{"formula": "silver(110)/CaPtO3(110)", "xc": "r2SCAN+rVV10", "shortest film–substrate distance [Å]": 2.26, "interface dipole Δ [eV]": -1.76}
{"formula": "Ru5Si3(110)/lithium telluride (111)", "xc": "r2SCAN+rVV10", "shortest film–substrate distance [Å]": 2.47, "interface dipole Δ [eV]": 2.14}
{"formula": "titanium silicon carbide (0001)/indium monoselenide (0001) [P63/mmc]", "xc": "r2SCAN+rVV10", "shortest film–substrate distance [Å]": 2.44, "interface dipole Δ [eV]": -0.35}
{"formula": "YRh2(100)/Cu3VS4(100)", "xc": "r2SCAN+rVV10", "shortest film–substrate distance [Å]": 2.27}
{"formula": "platinum monogermanide (001)/zirconium oxysulfide (100)", "xc": "r2SCAN+rVV10", "shortest film–substrate distance [Å]": 1.89, "interface dipole Δ [eV]": 1.49}
{"formula": "Fm-3m NdSe(100) on Pm-3m ScF3(100)", "xc": "r2SCAN+rVV10", "shortest film–substrate distance [Å]": 2.37, "interface dipole Δ [eV]": -1.03}
{"formula": "molybdenum monocarbide (10-10)/calcium cyanamide (01-12)", "xc": "r2SCAN+rVV10", "shortest film–substrate distance [Å]": 1.48, "interface dipole Δ [eV]": 2.30}
{"formula": "Im-3m Li(111) on P-3m1 HfS2(0001)", "xc": "r2SCAN+rVV10", "shortest film–substrate distance [Å]": 2.31, "interface dipole Δ [eV]": -2.27}
{"formula": "magnesium diboride (10-11)/barium hexafluorotitanate (11-20)", "xc": "r2SCAN+rVV10", "shortest film–substrate distance [Å]": 1.57, "interface dipole Δ [eV]": -0.99}
{"formula": "Pm-3m TmAu(110) on P63mc GaN(11-20)", "xc": "r2SCAN+rVV10", "shortest film–substrate distance [Å]": 2.10, "interface dipole Δ [eV]": -1.18}
{"formula": "Pm-3m SrMg(110) on I4/mmm SrO2(001)", "xc": "r2SCAN+rVV10", "shortest film–substrate distance [Å]": 1.95, "interface dipole Δ [eV]": 0.21}
{"formula": "rhodium silicide (100)/hexagonal cadmium selenide (11-20)", "xc": "r2SCAN+rVV10", "shortest film–substrate distance [Å]": 2.33, "interface dipole Δ [eV]": -0.39}
{"formula": "Ir3Si(101)/tristrontium silicate (110)", "xc": "r2SCAN+rVV10", "shortest film–substrate distance [Å]": 1.67, "interface dipole Δ [eV]": 2.49}
{"formula": "4H silicon carbide (11-20)/indium oxide (100)", "xc": "r2SCAN+rVV10", "shortest film–substrate distance [Å]": 1.62}
{"formula": "NiMnSb(110)/copper niobium selenide (110)", "xc": "r2SCAN+rVV10", "shortest film–substrate distance [Å]": 2.32, "interface dipole Δ [eV]": -1.17}
{"formula": "hexagonal cobalt(0001)/InGaO3(0001)", "xc": "r2SCAN+rVV10", "shortest film–substrate distance [Å]": 1.89, "interface dipole Δ [eV]": -0.81}